Simulation summary

| Compound | Space group | Theory | Average volume per atom [Å³ per atom] |
|---|---|---|---|
| Cd2Zn4S3Te3 | Cm | Stillinger-Weber (force field) | 25.5 |